CsCl-type SrTe [Pm3̄m], P = 2 GPa by HSE06 hybrid DFT -> average volume per atom 32.1 Å³ per atom
Ag₃Sc₃Te₈V [R3̄m], P = 6 GPa by PBEsol+DMFT -> highest long-lived on-site d-electron moment in the paramagnetic (PM) phase 2.349 μB, maximum equal-time d-shell moment 2.729 μB